Computed values

crystal, case, functional, shortest Al–Rh interatomic distance involving the solute [Å], net Bader charge of the Al solute [e], atomic volume of the Al solute (Voronoi) [Å^3]
Al at the Σ3 (112)[1-10] symmetric tilt grain boundary in fcc Rh, "most stable site, one solute atom per 0.71 nm²", r²SCAN, 2.57, 2.12, 13.6